Crystal	Symmetry	System	Method	Remark	Result
rutile GeO2	P42/mnm	+1.5% uniaxial strain along [001], other dimensions held	DFT-PBEsol	-	nearest-neighbor distance averaged over all atoms 1.901 Å; shortest O–neighbor distance in the first coordination shell 1.901 Å; longest center-to-vertex distance in the O coordination polyhedron 1.918 Å
Zn2InAl3O8	R-3m	+1.2% shear strain between [1-100] and [0001]	DFT-PBEsol	-	nearest-neighbor distance averaged over all atoms 1.946 Å; shortest O–neighbor distance in the first coordination shell 1.915 Å; longest center-to-vertex distance in the O coordination polyhedron 2.131 Å
TaNb3Mo2	P-3m1	+1.5% shear strain between [0001] and [1-100]	DFT-PBEsol	-	nearest-neighbor distance averaged over all atoms 2.753 Å; shortest Nb–neighbor distance in the first coordination shell 2.747 Å; longest center-to-vertex distance in the Nb coordination polyhedron 2.817 Å
La2FeAlO6	R-3	-4.5% uniaxial strain along [0001], other dimensions held	DFT-PBEsol	-	nearest-neighbor distance averaged over all atoms 1.984 Å; shortest O–neighbor distance in the first coordination shell 1.861 Å; longest center-to-vertex distance in the O coordination polyhedron 1.889 Å
Be2ZnCdO4	Pm	-1.5% uniaxial strain along [100], other dimensions held	DFT-PBEsol	-	nearest-neighbor distance averaged over all atoms 1.740 Å; shortest Be–neighbor distance in the first coordination shell 1.569 Å; longest center-to-vertex distance in the Be coordination polyhedron 1.750 Å
Cd5Zn3SSe7	R3m	-3.6% biaxial strain in the (0001) plane, other dimensions held	DFT-PBEsol	-	nearest-neighbor distance averaged over all atoms 2.468 Å; shortest Cd–neighbor distance in the first coordination shell 2.457 Å; longest center-to-vertex distance in the Cd coordination polyhedron 2.579 Å
Ga2PSb	R3m	on the lattice of Ga2AsSb	DFT-PBEsol	-	nearest-neighbor distance averaged over all atoms 2.490 Å; mean bond length between the P site and its 4 nearest neighbours 2.482 Å
Bi4Sb2Te9	-	two-dimensional crystal, -0.5% biaxial strain in its plane	DFT-PBEsol	-	nearest-neighbor distance averaged over all atoms 3.035 Å; vertical distance between the top and bottom atoms 7.544 Å; shortest Te–neighbor distance in the first coordination shell 2.960 Å; longest center-to-vertex distance in the Te coordination polyhedron 3.229 Å
titanium(IV) oxide (TiO2)	P21/c	on the lattice of HfO2	DFT-PBE	doubtful	nearest-neighbor distance averaged over all atoms 1.832 Å; mean bond length between the Ti site and its 7 nearest neighbours 2.206 Å
Pt3CdSe4	-	two-dimensional crystal	DFT-PBE	-	nearest-neighbor distance averaged over all atoms 2.486 Å; vertical distance between the top and bottom atoms 1.811 Å; lattice constant a 6.877 Å; mean bond length between the Cd site and its 4 nearest neighbours 2.742 Å
HfSnS2Se2	-	two-dimensional crystal, +0.8% biaxial strain in its plane	DFT-PBEsol	-	nearest-neighbor distance averaged over all atoms 2.603 Å; vertical distance between the top and bottom atoms 3.200 Å; shortest Hf–neighbor distance in the first coordination shell 2.542 Å; longest center-to-vertex distance in the Hf coordination polyhedron 2.719 Å
Hf2S2SeTe	P3m1	on the lattice of Mo2S2SeTe	PBE+D3(BJ)	-	nearest-neighbor distance averaged over all atoms 2.567 Å; mean bond length between the Hf site and its 6 nearest neighbours 2.617 Å